First-principles data

According to HISS + transition-state theory with r2SCAN prefactors, interstitial H in amorphous Sn-Zn oxide (Sn:Zn = 1:2) (remark: a learned potential made the glass; the activation energy is too high, to judge by measurements on In-Ga-Zn oxides) has a σ(Ea) of the defect diffusivity across samples, q = +1, T = 100–400 °C of 0.24 eV.

At the r2SCAN + transition-state theory level, an O vacancy in amorphous In-Zn oxide (In:Zn = 1:1) (remark: a learned potential made the glass; not checked against measurements) shows a σ(Ea) of the defect diffusivity across samples, q = +2, T = 100–400 °C of 0.15 eV.